When a Ga atom (bonded to 4 O; 2.84 Å from the defect) at an O vacancy holding two H (charge 0; as two H on metals; the missing O was bonded to 2 In and 1 Ga; nearest metals Ga at 1.8 Å, In at 2.3 Å, Zn at 2.8 Å, In at 2.9 Å and Zn at 3.5 Å) in a-InGaZnO4 cooled at a rate of 270 × 10¹² K/s is calculated with LAK on r2SCAN geometries (remark: such values missed their lab check; a learned potential made the glass; includes a lasting rearrangement of the glass), the quadrupole coupling C_Q of ⁷¹Ga is 17.2 MHz.